Q: What does MACE-MPA-0 (machine-learned potential) give for Hf2TiNb2N5 (Immm) (+2.25% biaxial strain in the (010) plane)?
A: The strain energy is 15.72 meV atom⁻¹ and the mean biaxial stress (tension positive) is 9.751 GPa.